## chalcopyrite silver aluminum selenide
optPBE-vdW results
energy of formation: -0.65 eV/atom

## GaNbO4 (P21212)
MS1 results
energy of formation: -2.36 eV/atom

## rhombohedral ordered ZnS0.2Te0.8 (#160)
r²SCAN results
energy of formation: -0.60 eV/atom

## trigonal RbHgBiF6 (rubidium mercury bismuth fluoride) (#149)
r²SCAN results
energy of formation: -2.31 eV/atom

## tetragonal Ti2MoAl intermetallic (#123)
rev-vdW-DF2 results
energy of formation: -0.34 eV/atom

## triclinic As4SO3 (#1)
LDA results
remark: doubtful: it includes the strain energy of another functional's geometry
energy of formation: -0.59 eV/atom

## LaPtAs (P63/mmc)
r2SCAN+SOC results
energy of formation: -1.45 eV/atom

## tetragonal RhIn6 intermetallic (#123)
BEEF-vdW results
energy of formation: -0.09 eV/atom

## cubic NiRhAl2 intermetallic (#225)
PET-OMat-S (machine-learned potential) results
energy of formation: -0.82 eV/atom

## tetragonal BaGa2Te4 (barium gallium telluride) (#125)
r2SCAN+rVV10 results
remark: doubtful: it includes the strain energy of another functional's geometry
energy of formation: -0.93 eV/atom

## orthorhombic Ca2Pt3Au3Al4 intermetallic (#65)
optB86b-vdW results
energy of formation: -0.77 eV/atom

## orthorhombic Ti3Ga5 intermetallic (#47)
AM05 results
remark: doubtful: it includes the strain energy of another functional's geometry
energy of formation: -0.51 eV/atom

## monoclinic Sr2GeSe4 (#11)
r²SCAN results
energy of formation: -1.50 eV/atom

## orthorhombic Ga4N2AsSb (#25)
LDA results
remark: doubtful: it includes the strain energy of another functional's geometry
energy of formation: -0.07 eV/atom

## trigonal RbHgScF6 (rubidium mercury scandium fluoride) (#149)
LDA results
remark: doubtful: it includes the strain energy of another functional's geometry
energy of formation: -3.00 eV/atom

## CaWO3 (R-3c)
LDA results
remark: doubtful: it includes the strain energy of another functional's geometry
energy of formation: -2.70 eV/atom